First-principles data

SG4 run on CuLa₆Se₅ (C2/m), neutral point defect v_La (site 2 of 2), vs. pure elements, 36 atoms/cell (remark: doubtful: it includes the strain energy of another functional's geometry) finished: defect formation energy = 3.00 eV
r2SCAN run on Pt₃Se₅Te₃Zr (P3m1), point defect S_Se (site 5 of 5), 1 out of 15 (remark: doubtful: it includes the strain energy of another functional's geometry) finished: substitution energy = -0.32 eV
optB88-vdW run on ordered Ta₀.₅Nb₀.₅Mo (P4/mmm) (remark: doubtful: it includes the strain energy of another functional's geometry) finished: energy of formation = -0.17 eV per atom
r2SCAN run on As₂OTi₆ (C2/m) finished: energy of formation = -1.26 eV per atom
rMS-RPBEl run on AgGaTe₂(112̄0) surface (R3m), 4.4 Å thick layer (remark: doubtful: it includes the strain energy of another functional's geometry) finished: surface energy = 0.04 J/m²
PBEsol run on Cr₃Cu₂S₈Ta (P2/m), point defect Al_Cr (site 2 of 2), 1 out of 6 (remark: not the ground state) finished: lattice constant a = 5.732 Å, lattice constant b = 6.772 Å, lattice constant c = 5.854 Å, mean distance from the doped site to its 6 nearest neighbours = 2.393 Å, change in volume per atom = 0.841 %
r²SCAN+SOC run on RbKN4 (C2/m) (remark: doubtful: it includes the strain energy of another functional's geometry) finished: energy of formation = -0.19 eV per atom
PET-OMat-S (machine-learned potential) run on Fe5MnCoNi5 (Cm) finished: transverse speed of sound in a polycrystal = 2.992 km/s, elastic Debye temperature = 440.8 K
optB88-vdW run on Mg6Ga5Al (Immm) finished: density of states within about 0.4 eV of the Fermi level = 0.347 states/eV per atom
mBJ run on F₆GeSr (R3̄), neutral point defect v_Sr, 32-atom supercell finished: net spin moment of the cell = 2 μB, largest spin moment on one atom = 0.292 μB
HISS run on CoNiCu5 (C2/c) finished: calculated band gap = 0.00 eV
PBEsol run on Ta2NbC3 (Cmcm), (001) surface, 6.7 Å film finished: density of states within about 0.2 eV of the Fermi level = 0.356 states/eV per atom
PBEsol run on Al₂CTi₆(111) surface (Fm3̄m), 18.9 Å thick layer finished: surface energy = 2.07 J/m²
PBEsol run on Co₃Cu₂Ru (Amm2), neutral point defect v_Co (next to 4 Co, 4 Cu and 4 Ru), 36-atom supercell finished: density of states within about 0.4 eV of the Fermi level = 1.082 states/eV per atom, spin polarisation near the Fermi level = -24.66 %, net spin moment of the cell = 24.29 μB, largest spin moment on one atom = 1.593 μB
HSE06 run on Fe2Ir (C2/m), (001) surface, 17.5 Å film finished: work function = 4.58 eV
r2SCAN run on ordered W₀.₃₇₅Mo₀.₆₂₅ (Im3̄m), point defect Fe_Mo (next to 8 Mo), 1 out of 20 finished: substitution energy = 0.65 eV
HSE06 run on InO₄Ru(001) surface (P2/c), 7.8 Å thick layer (remark: not the ground state) finished: largest spin moment on one atom = 1.709 μB
r2SCAN run on Nb₂S(100) surface (P4/nmm), 8.3 Å thick layer finished: surface energy = 1.96 J/m²
r2SCAN run on ordered InP₀.₅Sb₀.₅, (110) film, t ≈ 9 Å, outermost P atoms replaced with As finished: ionization potential = 4.96 eV
PET-MAD-S 1.6 (machine-learned potential) run on ScPt2Zn (I-4m2), neutral Pt-on-Sc antisite, 36-atom cell, from the pure elements finished: defect formation energy = 2.64 eV
HSE06 run on CdMg₂Se₃(010) surface (Cc), 12.7 Å thick layer finished: mean distance to the nearest neighbour = 2.553 Å, distance between the film's outermost nuclei = 10.89 Å, shortest distance between two atoms = 2.499 Å
r2SCAN run on Ag3Cu (P4/nmm), (100) surface, 4.3 Å film (remark: doubtful) finished: work function = 4.22 eV
mBEEF run on Sc₂Te₃(100) surface (Fddd), 8.1 Å thick layer finished: electron affinity = 4.50 eV
r²SCAN+rVV10 run on ordered Cs₂Cd₀.₅Zn₀.₅Pb (C2/m), point defect Au_Cd, 1 out of 4 finished: substitution energy = 0.07 eV
HSE06 run on ordered Hf₀.₈Zr₀.₂S₁.₆Te₀.₄, neutral point defect v_S (site 2 of 4) in a sheet, 30-atom supercell finished: calculated widest gap near the Fermi level = 0.552 eV, calculated gap between filled and empty levels = 0.552 eV
PET-MAD-S 1.6 (machine-learned potential) run on TaMo3C4 (Pm-3m) finished: elastic Debye temperature = 459.9 K
r2SCAN run on La3SnO2 (I4/mmm), neutral La vacancy (4-fold site), 30-atom cell finished: density of states within about 0.4 eV of the Fermi level = 0.233 states/eV per atom
PBEsol run on AgSnY, (10-10) film, t ≈ 8 Å, outermost Ag atoms replaced with Zn finished: mean distance to the nearest neighbour = 2.862 Å, height between the outermost atoms = 6.744 Å, distance from a replaced site to the nearest atom of the rest of the film = 2.740 Å
GW (G0W0 from r²SCAN) run on O₅SiW (C2/c), point defect Bi_Si, 1 out of 4 finished: calculated widest gap near the Fermi level = 1.945 eV, calculated gap between filled and empty levels = 0.933 eV
MACE-MPA-0 (machine-learned potential) run on L12 Cu₃Pd(311) surface (Pm3̄m), 6.6 Å thick layer finished: surface energy = 1.53 J/m²
HSE06 run on LaRh2P2 (I4/mmm), (100) surface, 8.3 Å film (remark: doubtful: it includes the strain energy of another functional's geometry) finished: surface energy = 1.46 J/m²
HSE06 run on okayamalite (B₂Ca₂O₇Si) finished: calculated band gap = 7.68 eV